Computed values

crystal & space group & method & remark & result \\
\hline
monoclinic UCo$_2$Ni$_2$In & Pm, no. 6 & DFT-LDA & doubtful: it includes the strain energy of another functional's geometry & total energy with respect to the Imm2-ordered phase -2.580 meV/atom \\
Al2ZnSnN4 & Pm & GGA-PBEsol & - & average electron effective mass 0.17 mₑ \\